DFT results

At the optB88-vdW//r²SCAN+rVV10 level, the reaction SiMe3(NMe2) → SiMe3* + NMe2* (with further changes of bonds; SiMe3(NMe2) = (dimethylamino)trimethylsilane) on bare C54-TiSi2(001) slab (1.57 nm² cell) (remark: not checked against measurements; other bonds change too; the slab has a lower form) shows an energy change from isolated reactants to adsorbed products, surface annealed of -1.32 eV.

At the r²SCAN+rVV10//rev-vdW-DF2 level, cyclo[C(CHCH2)CHCHCHCHCH](ads) + O(ads) → cyclo[C(CHCH)CHCHCHCHCH](ads) + OH(ads) on Ru(0001) (remark: not checked against measurements) shows a reaction energy at infinite separation of the adsorbed species of 0.55 eV.

According to optB88-vdW//rev-vdW-DF2, the reaction Pt(CH3)2* → Pt(CH3)* + CH3* on Si-terminated PtSi(011) (axes b < a < c) (remark: this method puts whole depositions too far uphill; a pose with a barely broken bond is lower) has a reaction energy at infinite separation of the adsorbed species of -0.86 eV.

At the rev-vdW-DF2 level, the reaction Mo(CH3NCH2)(N(CH3)2)* → Mo(N(CH3)2)* + CH3NCH2* on Mo(111) (remark: this method puts whole depositions too far uphill) shows a reaction energy at infinite separation of the adsorbed species of -0.05 eV.

At the r²SCAN+rVV10//rev-vdW-DF2 level, the dissociation of Al(CH3CH(CH2)CH3)2Br* into Al(CH3CH(CH2)CH3)Br* and CH3CH(CH2)CH3* on Al-terminated γ-TiAl(110) (remark: this method puts whole depositions too far uphill; the slab's lower magnetic state isn't used) shows a reaction energy at infinite separation of the adsorbed species of -0.04 eV.

According to r²SCAN+rVV10//rev-vdW-DF2, the elementary step CHC* + O* → C2* + OH* on Ir(211) (remark: not checked against measurements) has a reaction energy at infinite separation of the adsorbed species of 0.41 eV.

According to optB88-vdW//rev-vdW-DF2, adsorbed NH2 + adsorbed O → adsorbed NH + adsorbed OH on Si-terminated CoSi2(111) (remark: not checked against measurements) has a reaction energy at infinite separation of the adsorbed species of 0.54 eV.

According to r²SCAN+rVV10//rev-vdW-DF2, the reaction SiClF3* → SiClF2* + F* on Si-terminated hexagonal MoSi2(10-11) (remark: not checked against measurements) has a reaction energy at infinite separation of the adsorbed species of -0.30 eV.

At the r²SCAN+rVV10 level, the reaction N-H* + Ti(NMe2)4 → N-Ti(NMe2)3* + HNMe2 (Ti(NMe2)4 = tetrakis(dimethylamido)titanium) on amorphous Si3N4 with 4.3 NH2 and 4.3 NH per nm² (1.16 nm² cell) (remark: not checked against measurements; its edge-sharing tetrahedra may be unusually reactive; one patch of a glass that a learned potential made; the slab has a lower form) shows a ΔE_rxn (separated reactants → adsorbed products) of -0.86 eV, a ΔE_rxn (separated reactants → separated products) of -0.63 eV and a product desorption energy of 0.23 eV.

According to RPBE//r²SCAN+rVV10, the etch step (*Si)2(*SiF)SiF + F2(g) → (*Si)2SiF2 + *SiF2 (F2 breaking the Si-Si dimer bond; biaxially strained by +2%) on (100) silicon with a 2×1 dimer reconstruction and every dimer atom singly F-terminated (1.23 nm² cell) (remark: not checked against measurements) has a ΔE (separated reactants → product) of -7.43 eV.

According to r²SCAN+rVV10//rev-vdW-DF2, the TaN(10-11) surface reaction CH3CH2CH* → CH3CH2C* + H* (ε phase, N-terminated slab) (remark: not checked against measurements) has a reaction energy at infinite separation of the adsorbed species of -0.78 eV.

According to RPBE//rev-vdW-DF2, the splitting of Al(C2H5)F* into AlF* and C2H5* on the Al3Ta(110) surface with aluminum as the outermost layer (remark: this method puts whole depositions too far uphill) has a reaction energy at infinite separation of the adsorbed species of 0.59 eV.

At the ωB97M-V//r²SCAN+rVV10 level, the reaction WF6 → WF5* + F* at a full inhibitor layer of acetic acid (bound by AcOH + OH* → C2H3O2* + H2O; 3.4 per nm²) on amorphous SiO2 film surface with an areal OH density of 4.1/nm² (1.45 nm² cell) (remark: not checked against measurements; one patch of a glass that a learned potential made; other bonds change too; the slab has a lower form) shows a ΔE_rxn (separated reactants → adsorbed products) of -0.16 eV.

At the RPBE//r²SCAN+rVV10 level, the etch step (*Si)2(*SiF)GeF + F(g) → (*Si)(*SiF)GeF2 + *Si• (F• breaking the Ge-Si back bond, from the Ge side) on Si0.5Ge0.5(100)-(2×1) with one F per dimer atom (at a site where one Ge atom starts bonded to F at 1.74, Si at 2.40, Si at 2.41, Si at 2.46 Å, 1.22 nm² cell) (remark: not checked against measurements; its electronic state is in doubt; one random arrangement of the alloy) shows a ΔE_rxn (separated reactants → product) of -2.64 eV.

At the r²SCAN+rVV10//rev-vdW-DF2 level, W(CH3)Br(a) → W(CH3)(a) + Br(a) on the W(110) facet (remark: this method puts whole depositions too far uphill) shows a reaction energy at infinite separation of the adsorbed species of 0.29 eV.

According to rev-vdW-DF2, BH2F(a) → BHF(a) + H(a) on the Rh(111) facet (remark: not checked against measurements) has a reaction energy at infinite separation of the adsorbed species of -1.21 eV.

At the rev-vdW-DF2 level, the elementary step CH3C(O)NCH* + O* → CH3C(O)NC* + OH* on Co(0001) (remark: not checked against measurements) shows a reaction energy at infinite separation of the adsorbed species of 0.03 eV.

At the r²SCAN on r²SCAN+rVV10 geometries level, the reaction Hf-O + H2 → Hf-H + H-O of one molecule with one Hf-O bond in amorphous HfO2 (at one 1.91 Å bond picked for a low product, with the attacked Hf bonded to 6 O, and the leaving O to 2 Hf at an angle of 140° to the bond) (remark: the same calculation in r2SCAN+rVV10 missed its lab check on reaction energies; a learned potential made the glass; the search is unsure in glasses with a metal; the attacked bond doesn't fully break) shows a reaction energy relative to the gas-phase molecule and the pristine glass (negative = exothermic) of 0.29 eV.

According to optB88-vdW//rev-vdW-DF2, Mo(NH2)I4* decomposition to Mo(NH)I4* + H* over Mo/N-terminated β-Mo2N(001) (remark: this method puts whole depositions too far uphill; a pose with a barely broken bond is lower; close to its periodic image, so may depend on the cell's size) has a reaction energy at infinite separation of the adsorbed species of 0.18 eV.

At the optB88-vdW//rev-vdW-DF2 level, the reaction Al(CH3)2Br* → Al(CH3)2* + Br* on Al-terminated Al3Ti(110) (remark: this method puts whole depositions too far uphill; an adsorbate has partly split) shows a reaction energy at infinite separation of the adsorbed species of -0.05 eV.

According to RPBE//rev-vdW-DF2, the reaction SiCl2F(a) → SiClF(a) + Cl(a) on IrSi(011), Si termination, b < a < c axis convention (remark: not checked against measurements) has a reaction energy at infinite separation of the adsorbed species of -0.68 eV.

According to ωB97M-V//r²SCAN+rVV10, the reaction O-H* + Hf(NEtMe)4 → O-Hf(NEtMe)3* + HNEtMe (first ligand exchange) on hydroxylated monoclinic ZrO2(-111), with 2.3 terminal OH, 2.3 bridging OH and 2.3 H2O per nm² (1.33 nm² cell) (remark: not checked against measurements) has a ΔE_rxn from the separated reactants to the separated products of -1.91 eV, a ΔE_rxn from the separated reactants to the separated products, at the most favourable site found of -2.89 eV, an E_rxn with the gaseous product still adsorbed, relative to the separated reactants of -2.55 eV and an E_des of the gaseous product of 0.64 eV.